Calculated properties

Within DFT (PBEsol), CoPdNi2Si8 (Cm) (+1.6% (001) biaxial strain) is found to have a density of states within about 0.4 eV of the Fermi energy of 0.227 states/eV per atom, an elastic strain energy of 3.981 meV atom⁻¹ and an average in-plane stress (tensile positive) of 3.114 GPa.

VMo3STe7 (P3m1) was studied in rev-vdW-DF2, where its theoretical density equals 7.231 g/cm^3, its average distance from each atom to its closest neighbor equals 2.673 angstrom, its unit-cell parameter a equals 3.494 angstrom, its c-axis length equals 27.45 angstrom and its average distance from the V site to its 6 nearest neighbors equals 2.684 angstrom.

Within r²SCAN+D3(BJ), an atomically thin sheet of SbAlSe2Te (using the SbGaSe2Te cell parameters) (remark: doubtful) is found to have a WF of 5.54 eV.

MoSSe (P-6m2) (+1.2% (0001) biaxial strain) was studied in PET-OMAD-S+D3(BJ) (machine-learned potential), where its elastic strain energy equals 4.029 meV atom⁻¹ and its average in-plane stress (tensile positive) equals 3.032 GPa.

Within PBE+SOC, CoNiSe2 (P-3m1) is found to have a density of states within about 0.2 eV of the Fermi energy of 0.843 states/eV per atom and a Fermi-surface average of vF of 3.260 10⁵ m/s.

Sn4Ge7Si (P3m1) was studied in GFN1-xTB (tight binding), where its wavenumber of the lowest-lying optical phonon at the Brillouin zone centre (negative if imaginary) equals 21.59 cm^-1.

Within SCAN, HfVTiN3 (P3m1) is found to have a calculated VBM–CBM gap of 0.00 eV.

R8 Ge (-1.5% (11-20) biaxial strain) was studied in PET-OMat-S (machine-learned potential), where its elastic strain energy equals 3.360 meV atom⁻¹ and its average in-plane stress (tensile positive) equals -1.687 GPa.

Within DFT (PBEsol), orthorhombic Ag2SO4 (Fddd) is found to have a hole effective mass mh* harmonically averaged over directions of 1.169 m_0.

Ga4TeSeS2 (P3m1) (+0.8% (0001) biaxial strain) was studied in PBE+D3(BJ), where its atomic volume equals 24.6 Å³ per atom.

CoNbMo2O10 (P4mm) was studied in optB88-vdW (remark: doubtful: the gap is so narrow that the bands may be inverted), where its hole effective mass mh* harmonically averaged over directions equals 1.695 m_0.

Ga2Al2SnO8 (C2/m) was studied in r²SCAN+D3(BJ), where its calculated VBM–CBM gap equals 3.79 eV.

ordered Ga0.5Al0.5P (Pmc21) was studied in GFN1-xTB (tight binding), where its atomic volume equals 21.9 Å³ per atom.

PbZnNCl (P3m1) was studied in HSE06@PBE, where its calculated lowest direct band-gap energy E_dir equals 2.693 eV.

PtCuAl3 (P3m1) (-1% (0001) biaxial strain) was studied in DFT (PBE), where its unit-cell parameter a equals 4.197 angstrom, its c-axis length equals 5.098 angstrom, its theoretical density equals 7.249 g/cm^3, its average distance from each atom to its closest neighbor equals 2.494 angstrom, its shortest Al nearest-neighbour distance equals 2.460 angstrom and its largest Al–ligand distance in the first coordination shell equals 3.060 angstrom.

Within DFT (PBE), ZrSnS2Se2 (C2) (-3% uniaxial deformation along [010]) is found to have a largest Se–ligand distance in the first coordination shell of 2.566 angstrom and a mean lateral strain ε_lat of 1.641 %.

Within DFT-LDA, gupeiite (Fe3Si) is found to have a net magnetic moment μ of 1.24 μB/atom. In experiments on it, the saturation moment per atom is 1.21 μB (D0_3 (AlFe3 type), 6.5 K).

Within DFT (PBE), PbCaHf2O6 (P4/mmm) (at a pressure of 3 GPa) is found to have an atomic volume of 14.0 Å³ per atom.

SrPbBr4 (P4/nmm) (at a pressure of 4 GPa) was studied in HSE06 hybrid DFT, where its calculated VBM–CBM gap equals 3.06 eV.

FeIrNi2 (Fm-3m) was studied in MACE-MPA-0 (machine-learned potential) (remark: without LO-TO splitting), where its maximum zone-center phonon frequency (no LO-TO splitting) equals 191 cm^-1.

Within DFT (PBEsol), α-Ge3N4 (-2% (10-10) biaxial strain) is found to have an atomic volume of 12.2 Å³ per atom.

Within PET-MAD-S 1.6 (machine-learned potential), Al5PAs3Sb (Cm) is found to have a formation enthalpy of -0.54 eV/atom.

Cd5S2SeTe2 (R3m) was studied in HSE06 hybrid DFT, where its calculated lowest direct band-gap energy E_dir equals 0.858 eV.

NaMn2InTe4 (I-42m) was studied in rSCAN, where its net magnetic moment μ equals 0.00 μB/atom.

ZrSiC2 (R3m) (at a pressure of 5 GPa) was studied in LAK, where its electron band mass equals 0.74 m_0.

Cu2ClBr (Amm2) was studied in DFT (PBEsol) (remark: doubtful), where its density of states within about 0.2 eV of the Fermi energy equals 0.022 states/eV per atom.

Within PET-OMat-S (machine-learned potential), FePt2Ni5 (P4/mmm) is found to have a Hill-averaged shear modulus GH of 95.50 GPa, a VRH-averaged elastic modulus E of 230.5 GPa, a c11 of 287.8 GPa, a c12 of 24.16 GPa, a c13 of 87.49 GPa and a c33 of 206.8 GPa.

K3NaLi4S4 (P-43m) was studied in DFT (PBE), where its electron band mass equals 0.36 m_0.

Within DFT (PBEsol), hexagonal WC (P-6m2) (using the WN cell parameters) is found to have a wavenumber of the lowest-lying optical phonon at the Brillouin zone centre (negative if imaginary) of 583.5 cm^-1.

Ca2CeWS6 (P4/mmm) was studied in r2SCAN meta-GGA (remark: doubtful), where its net magnetic moment μ equals 0.16 μB/atom.

ordered In0.5Ga0.5Bi (R3m) (using the InGaSb2 cell parameters) was studied in HSE06 hybrid DFT, where its calculated VBM–CBM gap equals 0.00 eV.

Within DFT (PBEsol), wurtzite AlN (P63mc) is found to have a c33 of 355.5 GPa, a c44 of 111.7 GPa, a Poisson's ratio νH in the Hill approximation of 0.253, an estimated Vickers hardness (empirical correlation) of 18.09 GPa, a vL (polycrystal) of 10.55 km s⁻¹ and a transverse sound velocity vt of the polycrystalline aggregate of 6.068 km s⁻¹. In experiments on it, the C33 is 395 GPa (hexagonal, single crystal, 298 K), the C44 is 118 GPa, the Poisson's ratio is 0.24 (ceramic, substrate material), the Vickers hardness is 1225 kgf/mm² (approximate value), the longitudinal speed of sound is 10.72 km/s (ceramic, hot pressed, 1% porosity) and the transverse speed of sound is 6.27 km/s (ceramic, density 3.23 g/cm3).